First-principles data

When Y4RhSe2S [P2/m, No. 10] is calculated with r²SCAN, the ⟨ε2^inter⟩ (800–2500 nm) is 16. We ran r²SCAN on YZn17Al [R3m, No. 160] and found that its ⟨ε2^inter⟩ (800–2500 nm) is 78. We ran r²SCAN on ScFe2RuC [P4/mmm] and found that its ⟨ε2^inter⟩ (800–2500 nm) is 27. We ran r2SCAN+rVV10 on Ag3IrI2Cl6 [C2/m] and found that its ⟨ε2^inter⟩ (800–2500 nm) is 4.2. When TaNi2Ru [P4/mmm, No. 123] is calculated with r²SCAN, the ⟨ε2^inter⟩ (800–2500 nm) is 35. We ran r²SCAN on CaNiRuGe2 [I-4m2, No. 119] and found that its ⟨ε2^inter⟩ (800–2500 nm) is 24. We ran r²SCAN on Sr2Pt [Fm-3m, No. 225] and found that its ⟨ε2^inter⟩ (800–2500 nm) is 27. When Zr2Se3 [P-31c, No. 163] is calculated with r²SCAN, the ⟨ε2^inter⟩ (800–2500 nm) is 18. We ran r²SCAN on PtTi3Se6 [R-3, No. 148] and found that its ⟨ε2^inter⟩ (800–2500 nm) is 26. We ran r²SCAN on La2Rh5InB2 [P4/mbm, No. 127] and found that its ⟨ε2^inter⟩ (800–2500 nm) is 22. When La4C2Se [R-3m, No. 166] is calculated with r2SCAN+rVV10, the ⟨ε2^inter⟩ (800–2500 nm) is 8.4. When BaCa2Au6 [Immm, No. 71] is calculated with r²SCAN, the ⟨ε2^inter⟩ (800–2500 nm) is 18. When Ni2CuAl3 [P4/mmm] is calculated with r²SCAN, the ⟨ε2^inter⟩ (800–2500 nm) is 18. We ran r²SCAN on ScTiW2C3 [Cm] and found that its ⟨ε2^inter⟩ (800–2500 nm) is 24. When Ba2PdSn3 [Fmmm] is calculated with r²SCAN, the ⟨ε2^inter⟩ (800–2500 nm) is 18. When CaIrZn3 [P4/nmm, No. 129] is calculated with r²SCAN, the ⟨ε2^inter⟩ (800–2500 nm) is 12. We ran r²SCAN on V2MoAl [P4/mmm, No. 123] and found that its ⟨ε2^inter⟩ (800–2500 nm) is 39. We ran r²SCAN on ScTiB4 [Immm, No. 71] and found that its ⟨ε2^inter⟩ (800–2500 nm) is 11. We ran r²SCAN on Pd15AuIn4 [P4/mmm] and found that its ⟨ε2^inter⟩ (800–2500 nm) is 48. We ran r²SCAN on CaRh6Si4 [P-6m2] and found that its ⟨ε2^inter⟩ (800–2500 nm) is 31. We ran r²SCAN on BaIr2B2 [Fddd, No. 70] and found that its ⟨ε2^inter⟩ (800–2500 nm) is 18. When InHf4N2S [P-6m2, No. 187] is calculated with r²SCAN, the ⟨ε2^inter⟩ (800–2500 nm) is 38. When ScRuH [Pmma, No. 51] is calculated with r²SCAN, the ⟨ε2^inter⟩ (800–2500 nm) is 18. When La2InTe [Pmmm, No. 47] is calculated with r2SCAN+rVV10, the ⟨ε2^inter⟩ (800–2500 nm) is 20. We ran r²SCAN on LaGa4Al2 [Immm] and found that its ⟨ε2^inter⟩ (800–2500 nm) is 39. When CaTiNbIr2 [I-4m2] is calculated with r²SCAN, the ⟨ε2^inter⟩ (800–2500 nm) is 27. When Ba2Pd6InB [R-3m, No. 166] is calculated with r²SCAN, the ⟨ε2^inter⟩ (800–2500 nm) is 25. When BaPa4O10 [I4/mmm, No. 139] is calculated with r²SCAN, the ⟨ε2^inter⟩ (800–2500 nm) is 6.0. We ran r²SCAN on CaCoRuSi2 [I-4m2] and found that its ⟨ε2^inter⟩ (800–2500 nm) is 21. When CsAmTe2 [R-3m, No. 166] is calculated with r2SCAN+rVV10, the ⟨ε2^inter⟩ (800–2500 nm) is 1.8. We ran r²SCAN on Nb3V3Ir2 [R32] and found that its ⟨ε2^inter⟩ (800–2500 nm) is 63. When HfRu6Ga5 [Cmmm] is calculated with r²SCAN, the ⟨ε2^inter⟩ (800–2500 nm) is 23.